Calculated properties

According to r²SCAN, hexagonal Sn₃Y₅Ge (P6₃/mcm, hexagonal) has an Y 4d electron count per atom (filled states) of 2.0, an occupied Y 4d band centre relative to EF of -1.84 eV, a Sn 5s electron count per atom (filled states) of 1.4, an occupied Sn 5s band centre relative to EF of -7.24 eV, a Sn 5p electron count per atom (filled states) of 3.1 and an occupied Sn 5p band centre relative to EF of -1.91 eV.
According to r²SCAN, orthorhombic Ni₄TiSc₂Si₄ (Immm, orthorhombic) has a Sc 3d electron count per atom (filled states) of 2.0, an occupied Sc 3d band centre relative to EF of -2.40 eV, a Ti 3d electron count per atom (filled states) of 3.0, an occupied Ti 3d band centre relative to EF of -1.79 eV, a Ni 3d electron count per atom (filled states) of 8.9 and an occupied Ni 3d band centre relative to EF of -2.38 eV.
At the r²SCAN level, LiAlGeS4 (I-4) shows an Al 3p electron count per atom (filled states) of 1.6, a Ge 4s electron count per atom (filled states) of 1.2, a mean energy of the filled germanium 4s states measured from the valence band edge of -9.38 eV, a Ge 4p electron count per atom (filled states) of 2.1, a S 3p electron count per atom (filled states) of 4.7 and a mean energy of the filled sulfur 3p states measured from the valence band edge of -1.76 eV.
At the r²SCAN level, EuSn(PO4)2 (C2/m) shows a Eu 5d electron count per atom (filled states) of 0.6, an occupied Eu 5d band centre relative to EF of -7.25 eV, a Eu 4f electron count per atom (filled states) of 6.7, an occupied Eu 4f band centre relative to EF of -0.11 eV, a Sn 5s electron count per atom (filled states) of 0.6 and an occupied Sn 5s band centre relative to EF of -12.54 eV.